DFT results

## Al2AsSb (#160), under biaxial strain of -2% in the (11-20) plane
CHGNet 0.3.0 (machine-learned potential) results
lowest zone-center optical phonon frequency (negative if imaginary): 40.72 1/cm

## YPb2TaO6 (#38)
r²SCAN+rVV10 results
lowest zone-center optical phonon frequency (negative if imaginary): 46.88 1/cm

## AgAl3 (#123), -3% equibiaxial strain in (001), other strain components zero
PET-OMAD-S (machine-learned potential) results
lowest zone-center optical phonon frequency (negative if imaginary): 92.32 1/cm

## Hf2ZrS6 (#164), uniaxial strain ∥ [1-100]: -0.75%
PBE+D3(BJ) results
lowest zone-center optical phonon frequency (negative if imaginary): 21.99 1/cm
average ε_∞: 9.501
isotropically averaged refractive index n(λ → ∞): 3.082

## KH2PO3Te (#8)
PBEsol results
lowest zone-center optical phonon frequency (negative if imaginary): 69.25 1/cm
average ε_∞: 3.347
isotropically averaged refractive index n(λ → ∞): 1.829

## NbSnO4 (#13)
MACE-MPA-0 (machine-learned potential) results
lowest zone-center optical phonon frequency (negative if imaginary): -195.0 1/cm

## BiVO4 (#65)
vdW-DF-cx results
lowest zone-center optical phonon frequency (negative if imaginary): -420.0 1/cm

## WHf2SnS8 (#12)
PET-OMAD-S (machine-learned potential) results
lowest zone-center optical phonon frequency (negative if imaginary): 47.88 1/cm

## MgZn3O4 (#8)
PBEsol results
lowest zone-center optical phonon frequency (negative if imaginary): 97.80 1/cm

## Ag2Cu3 (#166)
SevenNet-l3i5 (machine-learned potential) results
lowest zone-center optical phonon frequency (negative if imaginary): 44.71 1/cm

## ZrGeO4 (#65), cell parameters taken from TiGeO4
PET-OMat-S (machine-learned potential) results
lowest zone-center optical phonon frequency (negative if imaginary): -98.13 1/cm

## WMoS4, free-standing 2D crystal
Stillinger-Weber (force field) results
lowest zone-center optical phonon frequency (negative if imaginary): 141.7 1/cm

## Hg6SeS2Te3 (#157)
PET-OMat-S (machine-learned potential) results
lowest zone-center optical phonon frequency (negative if imaginary): 18.84 1/cm

## La2MnVO6 (#123)
MACE-MPA-0 (machine-learned potential) results
lowest zone-center optical phonon frequency (negative if imaginary): -86.36 1/cm

## AlB2-type LuB2
r2SCAN results
lowest zone-center optical phonon frequency (negative if imaginary): 357.0 1/cm

## Zn6WO8 (#225)
LDA results
remark: doubtful
lowest zone-center optical phonon frequency (negative if imaginary): 50.29 1/cm

## CdZn3S3Se (#156)
PBEsol results
lowest zone-center optical phonon frequency (negative if imaginary): 39.26 1/cm

## MgCd2SSe2 (Imm2), -3.6% biaxial strain in the (001) plane, other dimensions held
PET-OMAD-S (machine-learned potential) results
lowest zone-center optical phonon frequency (negative if imaginary): 27.41 1/cm

## half-Heusler ScPdSb (#216)
r²SCAN+rVV10 results
lowest zone-center optical phonon frequency (negative if imaginary): 170.8 1/cm

## Ca2BiVO6 (#87)
PET-OMat-S (machine-learned potential) results
lowest zone-center optical phonon frequency (negative if imaginary): -174.0 1/cm

## AlBN2 (#156), under biaxial strain of -0.8% in the (0001) plane
PBEsol results
lowest zone-center optical phonon frequency (negative if imaginary): 300.7 1/cm
average ε_∞: 4.943

## SnS2, free-standing 2D crystal
LDA results
lowest zone-center optical phonon frequency (negative if imaginary): 197.3 1/cm

## Ba2TiTaO6 (P4/mmm)
PW91 results
lowest zone-center optical phonon frequency (negative if imaginary): 100.2 1/cm

## hcp Au
EAM (force field) results
lowest zone-center optical phonon frequency (negative if imaginary): 46.97 1/cm